DFT results

Al8Fe4Hf (I4/mmm), P = 5 GPa | HSE | density of states within about 0.4 eV of the Fermi level: 0.319 states/eV per atom | spin polarisation near the Fermi level: -21.64 % | largest spin moment on one atom: 2.497 μB
BaLuP2O8 (P-3m1), at 8 GPa | r2SCAN+SOC | density of states within about 0.4 eV of the Fermi level: 0.783 states/eV per atom
Nb2W9 (C2/m) | BEEF-vdW | density of states within about 0.4 eV of the Fermi level: 0.416 states/eV per atom
Ag7PrO12 (Im-3) | r²SCAN | density of states within about 0.4 eV of the Fermi level: 0.311 states/eV per atom
W3TaS4Se4 (Imm2), (010) in-plane biaxial strain of -0.8% | HISS | density of states within about 0.4 eV of the Fermi level: 0.207 states/eV per atom
CoIr9Ru2 (P4/mmm), P = 3 GPa | r²SCAN | density of states within about 0.4 eV of the Fermi level: 0.914 states/eV per atom | spin polarisation near the Fermi level: -2.47 % | largest spin moment on one atom: 1.963 μB
MoWN2 (P-6m2), at 5 GPa | r²SCAN | density of states within about 0.4 eV of the Fermi level: 0.535 states/eV per atom
Pb2ZnBeAs4 (Fmm2) | MS1 | density of states within about 0.4 eV of the Fermi level: 0.105 states/eV per atom
W3VN4 (Fmm2) | GGA-PBEsol | density of states within about 0.4 eV of the Fermi level: 0.509 states/eV per atom
Sr2Fe3O5 (Cmmm), spins ferromagnetic | r²SCAN | density of states within about 0.4 eV of the Fermi level: 0.257 states/eV per atom | spin polarisation near the Fermi level: -55.91 % | largest spin moment on one atom: 3.503 μB
CrNi2Al (P4/mmm) | r²SCAN | density of states within about 0.4 eV of the Fermi level: 0.669 states/eV per atom | spin polarisation near the Fermi level: 10.23 % | largest spin moment on one atom: 3.251 μB | energy relative to the Fm-3m order: 60.97 meV/atom
BiIn3Ag8 (R3m) | r²SCAN (remark: doubtful: the k-mesh, or the interpolation on it, may be too coarse) | density of states within about 0.4 eV of the Fermi level: 0.280 states/eV per atom